| crystal | symmetry | method | result |
|---|---|---|---|
| NiTiVS4 | Imma, #74 | r²SCAN | Ni 3d electron count per atom (filled states) 8.7; centre of gravity of the occupied Ni 3d states with respect to the Fermi energy -2.06 eV; Ti 3d electron count per atom (filled states) 2.6; centre of gravity of the occupied Ti 3d states with respect to the Fermi energy -3.23 eV; V 3d electron count per atom (filled states) 3.7; centre of gravity of the occupied V 3d states with respect to the Fermi energy -2.23 eV |
| ZrNiGe | Pnma, #62 | r²SCAN | Ge 4p electron count per atom (filled states) 3.2; centre of gravity of the occupied Ge 4p states with respect to the Fermi energy -3.48 eV |
| PtSeCl | P4_2/mmc, #131 | r²SCAN | Pt 5d electron count per atom (filled states) 8.5; centre of gravity of the occupied Pt 5d states with respect to the Fermi energy -4.07 eV; Se 4p electron count per atom (filled states) 4.1; centre of gravity of the occupied Se 4p states with respect to the Fermi energy -4.67 eV; Cl 3p electron count per atom (filled states) 5.4; centre of gravity of the occupied Cl 3p states with respect to the Fermi energy -4.53 eV |
| C6H14ClNO5 | P2_1, #4 | r²SCAN+rVV10 | C 2p electron count per atom (filled states) 2.6; centre of gravity of the occupied C 2p states with respect to the top of the valence band -5.32 eV; H 1s electron count per atom (filled states) 0.6; centre of gravity of the occupied H 1s states with respect to the top of the valence band -5.66 eV; O 2p electron count per atom (filled states) 4.7; centre of gravity of the occupied O 2p states with respect to the top of the valence band -3.52 eV |
| Ba5MgIn2 | I4/mcm, #140 | r²SCAN | Ba 5p electron count per atom (filled states) 6.0; centre of gravity of the occupied Ba 5p states with respect to the Fermi energy -14.46 eV; In 5s electron count per atom (filled states) 1.6; centre of gravity of the occupied In 5s states with respect to the Fermi energy -4.94 eV; In 5p electron count per atom (filled states) 3.1; centre of gravity of the occupied In 5p states with respect to the Fermi energy -0.87 eV |
| Au2ZnSn2 | P2_1/m, #11 | r²SCAN | Au 5d electron count per atom (filled states) 9.7; centre of gravity of the occupied Au 5d states with respect to the Fermi energy -5.11 eV; Zn 3d electron count per atom (filled states) 10; centre of gravity of the occupied Zn 3d states with respect to the Fermi energy -7.83 eV; Sn 5s electron count per atom (filled states) 1.7; centre of gravity of the occupied Sn 5s states with respect to the Fermi energy -6.97 eV |
| Sc4NiRh2Pt | R-3m, #166 | r²SCAN | Sc 3d electron count per atom (filled states) 1.8; centre of gravity of the occupied Sc 3d states with respect to the Fermi energy -2.64 eV; Ni 3d electron count per atom (filled states) 8.9; centre of gravity of the occupied Ni 3d states with respect to the Fermi energy -2.13 eV; Rh 4d electron count per atom (filled states) 8.4; centre of gravity of the occupied Rh 4d states with respect to the Fermi energy -2.84 eV |
| Ni5InTe | P4/mmm, #123 | r²SCAN | Te 5s electron count per atom (filled states) 1.7; centre of gravity of the occupied Te 5s states with respect to the Fermi energy -13.36 eV; Te 5p electron count per atom (filled states) 4.3; centre of gravity of the occupied Te 5p states with respect to the Fermi energy -5.45 eV |
| Ca3CuZn8 | R3m, #160 | r²SCAN | Cu 3d electron count per atom (filled states) 9.8; centre of gravity of the occupied Cu 3d states with respect to the Fermi energy -2.71 eV; Zn 3d electron count per atom (filled states) 10; centre of gravity of the occupied Zn 3d states with respect to the Fermi energy -7.51 eV |
| RbLi4NbO5 | P-1 | r²SCAN | Rb 4p electron count per atom (filled states) 5.9; centre of gravity of the occupied Rb 4p states with respect to the top of the valence band -9.58 eV; Nb 4d electron count per atom (filled states) 2.6; centre of gravity of the occupied Nb 4d states with respect to the top of the valence band -3.20 eV; O 2p electron count per atom (filled states) 5.2; centre of gravity of the occupied O 2p states with respect to the top of the valence band -1.75 eV |
| Ni3Cu | P-6m2, #187 | r²SCAN | Ni 3d electron count per atom (filled states) 8.8; centre of gravity of the occupied Ni 3d states with respect to the Fermi energy -2.23 eV; Cu 3d electron count per atom (filled states) 9.8; centre of gravity of the occupied Cu 3d states with respect to the Fermi energy -2.93 eV |
| NiAsP | Pmn2_1, #31 | r²SCAN | Ni 3d electron count per atom (filled states) 8.7; centre of gravity of the occupied Ni 3d states with respect to the Fermi energy -3.20 eV; As 4s electron count per atom (filled states) 1.7; centre of gravity of the occupied As 4s states with respect to the Fermi energy -11.42 eV; As 4p electron count per atom (filled states) 3.4; centre of gravity of the occupied As 4p states with respect to the Fermi energy -4.08 eV |
| Fr2BeTe2 | Ibam, #72 | r²SCAN+rVV10 | Te 5s electron count per atom (filled states) 1.7; centre of gravity of the occupied Te 5s states with respect to the top of the valence band -10.00 eV; Te 5p electron count per atom (filled states) 4.8; centre of gravity of the occupied Te 5p states with respect to the top of the valence band -1.34 eV |
| LaRhGeSi | P2_1/m, #11 | r²SCAN | La 5d electron count per atom (filled states) 2.2; centre of gravity of the occupied La 5d states with respect to the Fermi energy -2.76 eV; La 4f electron count per atom (filled states) 0.2; centre of gravity of the occupied La 4f states with respect to the Fermi energy -1.87 eV; Rh 4d electron count per atom (filled states) 8.4; centre of gravity of the occupied Rh 4d states with respect to the Fermi energy -3.55 eV |
| Ni8PtB2 | C2/m, #12 | r²SCAN | Ni 3d electron count per atom (filled states) 8.8; centre of gravity of the occupied Ni 3d states with respect to the Fermi energy -1.95 eV; Pt 5d electron count per atom (filled states) 9.0; centre of gravity of the occupied Pt 5d states with respect to the Fermi energy -4.01 eV; B 2p electron count per atom (filled states) 2.8; centre of gravity of the occupied B 2p states with respect to the Fermi energy -4.74 eV |
| MgCoP2O7 | C2, #5 | r²SCAN+U | Co 3d electron count per atom (filled states) 7.2; centre of gravity of the occupied Co 3d states with respect to the top of the valence band -2.33 eV; P 3p electron count per atom (filled states) 1.1; centre of gravity of the occupied P 3p states with respect to the top of the valence band -6.06 eV; O 2p electron count per atom (filled states) 5.1; centre of gravity of the occupied O 2p states with respect to the top of the valence band -3.51 eV |